Calculated properties

the reaction chd* → cyclo[CH2CHCHCHCHCH]* + H* on Rh(111) precovered with 3.0 CH2CHCH2 per nm², 1.01 nm² cell, chd: 1,3-cyclohexadiene / rev-vdW-DF2 (remark: this method missed its lab check on clean surfaces' barriers; the barrier may be too high, as the path starts above the reactants' lowest state; the layer rearranges into a higher form than its reference, and a lower one may exist; any barrier to entering the layer is left out) / energy of the transition state relative to the gas-phase reactant -0.96 eV
gas-phase ligand exchange Cu(dmap)2 + SiH(CH3)3 → CuH(dmap) + Si(CH3)3(OCH(CH2N(CH3)2)(CH3)), dmap: 1-dimethylamino-2-propoxide / ωB97X-D3(BJ) / activation entropy at 298 K and 1 bar (from separated reactants, doublet path) -196.3 J/(mol K) / zero-point contribution to the activation enthalpy (from separated reactants, doublet path) 4.1 kJ/mol
Mg diffusion along the Σ17 (410)[001] symmetric tilt grain boundary in fcc Cu / PBEsol (remark: the same calculation in r2SCAN missed its lab check; may depend on the cell's width) / activation energy including any defect formation (along [001]) 1.48 eV / activation energy in the easiest direction minus the bulk's -0.40 eV / activation energy in the easiest direction minus the bulk's, plus the segregation energy -1.43 eV
2H-aluminium nitride, Ge-Be pair (Ge(Al)–Be(Al)), charge -1, spin 1/2, about Cs symmetry, nucleus: Al with 4 N at 1.89 to 1.90 Å, 5.19 Å from the atom with the most spin, mean of 2 alike / r²SCAN on HSE06 geometries (remark: this charge is never the stable one) / quadrupole coupling eQVzz/h of ²⁷Al 1.87 MHz / net spin on the atom (in its Voronoi cell) 0.005 electrons
amorphous indium zinc oxide with an atomic In:Zn ratio of 5:1, In atom (bonded to 5 O at 2.09 to 2.18 Å), melt-quench model no. 3, without defects / LAK on r²SCAN geometries (remark: such values missed their lab check, which had only other elements; a learned potential made the glass) / quadrupole coupling C_Q of ¹¹⁵In 207 MHz
the reaction W((CH3)3CN)2(N(CH3)2)2(g) → W(s) + 2 CH3C(CH2)CH3(g) + 4 HCN(g) + 5 H2(g) / ωB97M(2) with measured sublimation enthalpies (remark: the same calculation in ωB97M-V missed its lab check) / reaction enthalpy at 298 K 7.71 eV
indium gallium zinc oxide, recoiling O atom, layered, Ga/Zn-ordered structure, axes b < a < c, bonded to 1 Ga and 3 In, 182-atom cell at 0 K, kicked along [-1 0.76 0.51], 20° from pointing at a bonded neighbour, on a line that passes 0.8 Å from the In atom 2.1 Å ahead, one trajectory after a recoil of 29.7 eV / r²SCAN molecular dynamics (remark: may be off, as a trajectory didn't conserve energy well) / distance of the struck atom from its site (at 27.4 fs) 2.22 Å / distance of the struck atom from its site (at 42.07 fs) 3.27 Å / distance of the struck atom from its site (at 61.7 fs) 3.96 Å / distance of the struck atom from its site (at 93.06 fs) 4.32 Å / distance of the struck atom from its site (at 141.47 fs) 4.49 Å / distance of the struck atom from its site (at 207.82 fs) 3.50 Å
(100)-oriented β-ZrF4 surface, ligand transfer F* + Al(CH3)3 → CH3* + AlF(CH3)2, which hands CH3 to a top Zr atom (originally bonded to 6 F; already with 1 CH3 in place of as many F), 1.54 nm² slab cell / RPBE//r²SCAN+rVV10 (remark: not checked against measurements) / adsorption energy before reaction (negative if bound) 0.12 eV / reaction energy (from the separated reactants to the adsorbed products, before desorption) 0.81 eV / reaction energy (from the separated reactants to the separated products, in the surface's lowest form found) 0.60 eV
reaction Ru(acac)2(CO)2* + O* → Ru(CH3C(O)CHC(CH2)O)(acac)(CO)2* + OH* on Ru(0001) precovered with 5.0 O per nm², 1.59 nm² cell, acac: acetylacetonate / optB88-vdW//rev-vdW-DF2 (remark: the same calculation in rev-vdW-DF2 missed its lab check on clean surfaces' barriers) / activation barrier from the separately adsorbed reactants 0.94 eV
wurtzite GaN [P63mc], Mn on Ga's site next to Sc on Ga's site, charge +2, spin 1, about Cs symmetry, nucleus: Ga with 4 N at 1.92 to 2.04 Å, 3.21 Å from the atom with the most spin, mean of 2 alike / DD-PBE0 on HSE06 geometries (remark: the isotropic part lacks core polarization) / isotropic ⁶⁹Ga hyperfine coupling a 23.8 MHz / axial ⁶⁹Ga hyperfine coupling b (A∥ = a + 2b) 1.93 MHz
the reaction ScI3* → ScI2* + I* on Al/Sc-terminated Al3Sc(111) precovered with 3.4 CH3CH(CH2)CH3 per nm², 1.16 nm² cell / RPBE//rev-vdW-DF2 (remark: the barrier may be too high, as the path starts above the reactants' lowest state; the saddle has no imaginary mode on a rigid slab; the layer rearranges into a higher form than its reference, and a lower one may exist; any barrier to entering the layer is left out) / energy of the transition state relative to the gas-phase reactant 1.88 eV
1.5% biaxially compressed SiO2/Si(001), Si atom (bonded to 4 O at 1.59 to 1.64 Å; 4.6 Å from the defect's centre; 5.4 Å into the amorphous SiO2 from the other interface) at interstitial H (charge +1; 4.8 Å into the amorphous SiO2 from the interface) in a stack / HSE06 (remark: one small model of the interface) / intrinsic-atomic-orbital (IAO) charge of Si (ground state) 1.86 e